Computed values

clean (110) surface of tungsten, surface W atom (bonded to 10 W, and to C and F of the adsorbate; 0.2 Å above the adsorbate-free surface's top heavy atom; one of 2 alike) beside reacted hexafluorobutadiene (split into 3 × F (on W) and C4F3 (on W)), θ = 0.88 nm⁻² | r²SCAN on r²SCAN+rVV10 geometries (remark: other products may be lower) | Bader charge of W (ground state) 0.61 e | Bader charge of W (with the core hole, counting its charge) 0.04 e
2H-WSe2 (P63/mmc), Mo on W's site next to a vacancy of Se, 2H polytype, at the measured lattice, charge 0, atom: W with 5 Se at 2.49 to 2.53 Å and 1 Mo at 3.09 Å, 2.5 Å from the defect | DFT (r2SCAN) | Bader charge of W (ground state) 0.90 e | change in the Bader charge of W (from the perfect crystal) -0.18 e
2H-tungsten(IV) sulfide, C_S–N_S center, polytype 2H, measured unit-cell dimensions, charge q = -1 | DFT (r2SCAN) | Bader charge of W (mean over 3 atoms 1.9 Å from the defect's centre) 1.59 e | Bader charge of S (mean over 11 atoms 3.5 Å from the defect's centre) -0.71 e
amorphous HfO2 between W(110) electrodes with 6.2 more O per nm², W atom (bonded to 2 O at 2.20 to 2.34 Å and 9 W at 2.65 to 3.28 Å; in the electrode's outer plane) in a stack | DFT (r2SCAN) (remark: one small model of the interface; the stack has a lower, rebuilt form) | Bader charge of W (ground state) 0.31 e
clean (111) surface of iridium, W atom (in Cl5W; bonded to 5 Cl, and to 3 Ir of the surface) of reacted WCl6 (split into Cl5W (on Ir) and Cl (on Ir)), θ = 0.98 nm⁻² | r²SCAN on r²SCAN+rVV10 geometries (remark: other products may be lower) | Bader charge of W (ground state) 1.83 e | Bader charge of W (with the core hole, counting its charge) 1.35 e | adsorbate's gain of Bader electrons with the core hole (which overstates the charge transfer) 1.26
NbN (P-6m2), W on Nb's site | DFT (r2SCAN) | Bader charge of W 1.42 e | magnetic moment of W 0.0 μB | relaxation volume -1.5 Å³ | shortest W-N distance 2.19 Å
dimolybdenum nitride (I41/amd, tetragonal), point defect W_Mo | DFT (r2SCAN) | Bader charge of W 0.85 e | magnetic moment of W 0.0 μB | relaxation volume 1.5 Å³ | shortest W-N distance 2.08 Å | shortest W-Mo distance 2.67 Å
substitutional tungsten on an ruthenium site in a-Ru50Zr50, mean of the per-site values | DFT (r2SCAN) (remark: a learned potential made the glass) | Bader charge of W -0.52 e | Bader volume of W 21.1 Å³ | magnetic moment of W 0.0 μB | distance from W to its nearest atom 2.48 Å
bare a-InGaZnO4, W atom (bonded to 6 F, and to O of the surface) of intact adsorbed WF6, θ = 0.86 nm⁻² | r²SCAN on r²SCAN+rVV10 geometries (remark: one small patch, and a learned potential made the glass; partly dissociated, with a bond stretched by over 18%; a bond of the surface opens) | Bader charge of W (ground state) 3.31 e